Calculated properties

| formula | symmetry | system | theory | remark | result |
|---|---|---|---|---|---|
| ZnInGaO4 | R3m | Ti on Ga's site, ordered model, charge +1, no free-carrier scattering, 1e20 defects/cm³ | HSE06 (partly with r2SCAN force constants) + T-matrix and Boltzmann transport | the same calculation in r2SCAN missed its lab check on dopants that give free carriers; the real, disordered material conducts heat much less well | average phonon-defect scattering rate at 0.5 THz due to the mass difference only 0.00052 ns⁻¹; average phonon-defect scattering rate at 1 THz due to the mass difference only 0.0080 ns⁻¹; average phonon-defect scattering rate at 1.5 THz due to the mass difference only 0.041 ns⁻¹; average phonon-defect scattering rate at 2 THz due to the mass difference only 0.12 ns⁻¹; average phonon-defect scattering rate at 3 THz due to the mass difference only 0.19 ns⁻¹; average phonon-defect scattering rate at 4 THz due to the mass difference only 1.1 ns⁻¹ |
| corundum-type Ga$_2$O$_3$ | - | substitutional Al impurity at the Ga site, N$_{defect}$ = 1E+20 cm-3, zero defect charge | r2SCAN + T-matrix and Boltzmann transport | this method missed its lab check | average phonon-defect scattering rate at 1.5 THz due to the mass difference only 0.085 ns⁻¹; average phonon-defect scattering rate at 2 THz due to the mass difference only 0.28 ns⁻¹; average phonon-defect scattering rate at 3 THz due to the mass difference only 1.5 ns⁻¹; average phonon-defect scattering rate at 4 THz due to the mass difference only 7.8 ns⁻¹; average phonon-defect scattering rate at 6 THz due to the mass difference only 34 ns⁻¹; average phonon-defect scattering rate at 8 THz due to the mass difference only 45 ns⁻¹ |
| sapphire (Al$_2$O$_3$) | - | substitutional Cd impurity at the Al site, N$_{defect}$ = 1e20 cm^-3, charge state -1, free-carrier scattering omitted | r2SCAN + T-matrix and Boltzmann transport | this method missed its lab check on dopants that give free carriers | average phonon-defect scattering rate at 2 THz due to the mass difference only 0.95 ns⁻¹; average phonon-defect scattering rate at 3 THz due to the mass difference only 8.0 ns⁻¹; average phonon-defect scattering rate at 4 THz due to the mass difference only 66 ns⁻¹; average phonon-defect scattering rate at 6 THz due to the mass difference only 170 ns⁻¹; average phonon-defect scattering rate at 8 THz due to the mass difference only 80 ns⁻¹; average phonon-defect scattering rate at 12 THz due to the mass difference only 42 ns⁻¹ |
| 3C-SiC | F-43m | Mg on Si's site, charge -2, no free-carrier scattering, 1e20 defects/cm³ | HSE06 (partly with r2SCAN force constants) + T-matrix and Boltzmann transport | the same calculation in r2SCAN missed its lab check on dopants that give free carriers | average phonon-defect scattering rate at 2 THz due to the mass difference only 0.0012 ns⁻¹; average phonon-defect scattering rate at 3 THz due to the mass difference only 0.0064 ns⁻¹; average phonon-defect scattering rate at 4 THz due to the mass difference only 0.022 ns⁻¹; average phonon-defect scattering rate at 6 THz due to the mass difference only 0.14 ns⁻¹; average phonon-defect scattering rate at 8 THz due to the mass difference only 0.77 ns⁻¹; average phonon-defect scattering rate at 12 THz due to the mass difference only 4.7 ns⁻¹ |
| bixbyite In$_2$O$_3$ | - | substitutional Fe impurity at the In site, S6-symmetric In site, charge +2, 3 unpaired electrons, no free-carrier scattering, 1e20 defects/cm³ | PBEsol (partly with r2SCAN force constants) + T-matrix and Boltzmann transport | the same calculation in r2SCAN missed its lab check on dopants that give free carriers; leaves out scattering by the defect's spin or reorientation; the change in the bonds probably reaches beyond the atoms calculated | average phonon-defect scattering rate at 0.5 THz due to the mass difference only 0.0044 ns⁻¹; average phonon-defect scattering rate at 1 THz due to the mass difference only 0.069 ns⁻¹; average phonon-defect scattering rate at 1.5 THz due to the mass difference only 0.35 ns⁻¹; average phonon-defect scattering rate at 2 THz due to the mass difference only 1.2 ns⁻¹; average phonon-defect scattering rate at 3 THz due to the mass difference only 11 ns⁻¹; average phonon-defect scattering rate at 4 THz due to the mass difference only 24 ns⁻¹ |
| periclase (MgO) | - | substitutional Sb impurity at the Mg site, N$_{defect}$ = 1e20 cm^-3, charge state +1, free-carrier scattering omitted | HSE06 (partly with r2SCAN force constants) + T-matrix and Boltzmann transport | the same calculation in r2SCAN missed its lab check on dopants that give free carriers | average phonon-defect scattering rate at 2 THz due to the mass difference only 2.4 ns⁻¹; average phonon-defect scattering rate at 3 THz due to the mass difference only 33 ns⁻¹; average phonon-defect scattering rate at 4 THz due to the mass difference only 400 ns⁻¹; average phonon-defect scattering rate at 6 THz due to the mass difference only 68 ns⁻¹; average phonon-defect scattering rate at 8 THz due to the mass difference only 29 ns⁻¹; average phonon-defect scattering rate at 12 THz due to the mass difference only 21 ns⁻¹ |
| rutile SnO$_2$ | - | substitutional Mo impurity at the Sn site, N$_{defect}$ = 1e20 cm^-3, charge state +2, free-carrier scattering omitted | r2SCAN + T-matrix and Boltzmann transport | this method missed its lab check on dopants that give free carriers; the change in the bonds probably reaches beyond the atoms calculated | average phonon-defect scattering rate at 1.5 THz due to the mass difference only 0.031 ns⁻¹; average phonon-defect scattering rate at 2 THz due to the mass difference only 0.11 ns⁻¹; average phonon-defect scattering rate at 3 THz due to the mass difference only 0.91 ns⁻¹; average phonon-defect scattering rate at 4 THz due to the mass difference only 5.5 ns⁻¹; average phonon-defect scattering rate at 6 THz due to the mass difference only 7.4 ns⁻¹; average phonon-defect scattering rate at 8 THz due to the mass difference only 4.5 ns⁻¹ |
| diamond (C) | - | substitutional Mn dopant, q = +1, S = 2/2, without phonon–carrier scattering, n$_{def}$ = 1×10²⁰ cm⁻³ | PBEsol (partly with r2SCAN force constants) + T-matrix and Boltzmann transport | the same calculation in r2SCAN missed its lab check on dopants that give free carriers; leaves out scattering by the defect's spin or reorientation; from a small supercell, whose images affect the defect strongly | average phonon-defect scattering rate at 4 THz due to the mass difference only 0.72 ns⁻¹; average phonon-defect scattering rate at 6 THz due to the mass difference only 5.4 ns⁻¹; average phonon-defect scattering rate at 8 THz due to the mass difference only 35 ns⁻¹; average phonon-defect scattering rate at 12 THz due to the mass difference only 330 ns⁻¹; average phonon-defect scattering rate at 16 THz due to the mass difference only 84 ns⁻¹; average phonon-defect scattering rate at 24 THz due to the mass difference only 76 ns⁻¹ |
| wurtzite AlN | - | substitutional Ti impurity at the Al site, neutral charge state, 1 unpaired electron, defect concentration 1 × 10²⁰ cm⁻³ | HSE06 (partly with r2SCAN force constants) + T-matrix and Boltzmann transport | the same calculation in r2SCAN missed its lab check; leaves out scattering by the defect's spin or reorientation | average phonon-defect scattering rate at 2 THz due to the mass difference only 0.075 ns⁻¹; average phonon-defect scattering rate at 3 THz due to the mass difference only 0.44 ns⁻¹; average phonon-defect scattering rate at 4 THz due to the mass difference only 1.7 ns⁻¹; average phonon-defect scattering rate at 6 THz due to the mass difference only 22 ns⁻¹; average phonon-defect scattering rate at 8 THz due to the mass difference only 41 ns⁻¹; average phonon-defect scattering rate at 12 THz due to the mass difference only 32 ns⁻¹ |
| wurtzite GaN | P63mc | Bi on Ga's site, neutral, 1e20 defects/cm³ | PBEsol (partly with r2SCAN force constants) + T-matrix and Boltzmann transport | the same calculation in r2SCAN missed its lab check | average phonon-defect scattering rate at 1 THz due to the mass difference only 0.23 ns⁻¹; average phonon-defect scattering rate at 1.5 THz due to the mass difference only 1.5 ns⁻¹; average phonon-defect scattering rate at 2 THz due to the mass difference only 7.7 ns⁻¹; average phonon-defect scattering rate at 3 THz due to the mass difference only 160 ns⁻¹; average phonon-defect scattering rate at 4 THz due to the mass difference only 56 ns⁻¹; average phonon-defect scattering rate at 6 THz due to the mass difference only 33 ns⁻¹ |
| wurtzite ZnO | P6$_3$mc, hexagonal | substitutional F impurity at the O site, N$_{defect}$ = 1e20 cm^-3, charge state +1, free-carrier scattering omitted | r2SCAN + T-matrix and Boltzmann transport | this method missed its lab check on dopants that give free carriers; the longest shear waves are probably too slow | average phonon-defect scattering rate at 0.5 THz due to the mass difference only 2.5e-05 ns⁻¹; average phonon-defect scattering rate at 1 THz due to the mass difference only 0.00036 ns⁻¹ |
| zinc-blende GeSi | - | substitutional Pt impurity at the Ge site, ordered model, charge q = 0, n$_{def}$ = 1×10²⁰ cm⁻³ | r2SCAN + T-matrix and Boltzmann transport | this method missed its lab check; rough, as its electronic state depends on the k-points; the real, disordered material conducts heat much less well; rough, as an atom is too loosely held to be harmonic | average phonon-defect scattering rate at 0.5 THz due to the mass difference only 0.029 ns⁻¹; average phonon-defect scattering rate at 1 THz due to the mass difference only 0.62 ns⁻¹; average phonon-defect scattering rate at 1.5 THz due to the mass difference only 5.9 ns⁻¹; average phonon-defect scattering rate at 2 THz due to the mass difference only 78 ns⁻¹; average phonon-defect scattering rate at 3 THz due to the mass difference only 56 ns⁻¹; average phonon-defect scattering rate at 4 THz due to the mass difference only 38 ns⁻¹ |
| beta-Si$_3$N$_4$ | P6$_3$/m, hexagonal | substitutional La impurity at the Si site, charge state -1, off-site La (interstitial–vacancy-like), free-carrier scattering neglected, defect concentration 1×10²⁰ cm⁻³ | r2SCAN + T-matrix and Boltzmann transport | this method missed its lab check on dopants that give free carriers; this method makes the pure crystal's conductivity far too high | average phonon-defect scattering rate at 2 THz due to the mass difference only 2.8 ns⁻¹; average phonon-defect scattering rate at 3 THz due to the mass difference only 30 ns⁻¹; average phonon-defect scattering rate at 4 THz due to the mass difference only 130 ns⁻¹; average phonon-defect scattering rate at 6 THz due to the mass difference only 180 ns⁻¹; average phonon-defect scattering rate at 8 THz due to the mass difference only 88 ns⁻¹; average phonon-defect scattering rate at 12 THz due to the mass difference only 68 ns⁻¹ |
| Ge-I | - | substitutional W dopant, defect conc. 1E20/cm³, zero charge, 2 unpaired e⁻ | HSE06 (partly with r2SCAN force constants) + T-matrix and Boltzmann transport | the same calculation in r2SCAN missed its lab check; leaves out scattering by the defect's spin or reorientation; from a small supercell, whose images affect the defect strongly | average phonon-defect scattering rate at 0.5 THz due to the mass difference only 0.026 ns⁻¹; average phonon-defect scattering rate at 1 THz due to the mass difference only 0.59 ns⁻¹; average phonon-defect scattering rate at 1.5 THz due to the mass difference only 7.4 ns⁻¹; average phonon-defect scattering rate at 2 THz due to the mass difference only 60 ns⁻¹; average phonon-defect scattering rate at 3 THz due to the mass difference only 22 ns⁻¹; average phonon-defect scattering rate at 4 THz due to the mass difference only 9.2 ns⁻¹ |
| zinc-blende AlAs | - | substitutional C impurity at the Al site, N$_{defect}$ = 1e20 cm^-3, charge state -1, free-carrier scattering omitted | HSE06 (partly with r2SCAN force constants) + T-matrix and Boltzmann transport | the same calculation in r2SCAN missed its lab check on dopants that give free carriers; from a small supercell, whose images affect the defect strongly; the force constants are rough | average phonon-defect scattering rate at 0.5 THz due to the mass difference only 0.00062 ns⁻¹; average phonon-defect scattering rate at 1 THz due to the mass difference only 0.011 ns⁻¹; average phonon-defect scattering rate at 1.5 THz due to the mass difference only 0.064 ns⁻¹; average phonon-defect scattering rate at 2 THz due to the mass difference only 0.27 ns⁻¹; average phonon-defect scattering rate at 3 THz due to the mass difference only 2.8 ns⁻¹; average phonon-defect scattering rate at 4 THz due to the mass difference only 3.9 ns⁻¹ |